Task: estimate the PET-OMat-S (machine-learned potential) result for Sn2TiV5 [P-4m2].
Answer: mean atomic volume 15.7 A^3/atom